Computed values

Task: estimate the r²SCAN+rVV10 result for a surface O atom (bonded to Si, and to Ga of the adsorbate; 0.4 Å below the adsorbate-free surface's top heavy atom) beside the adsorbed product of the step O-GaEt2* + NH3 → O-GaEt(NH2)* + C2H6 (earlier: GaEt3 binds at O-H and loses Et as C2H6) on silanol-terminated SiO₂ (α-cristobalite, (101) face) with 4.9 single ≡Si–OH sites per nm² (coverage 0.61 per nm²) (remark: the product may have lower forms).
Answer: bond length O-Si 1.60 Å and bond length O-Ga (to the adsorbate) 1.85 Å